Calculated properties

rock-salt PuSb ((001) plane strained biaxially by +2.25%, remaining dimensions unchanged) was studied in r2SCAN, where its computed band gap equals 0.0 eV.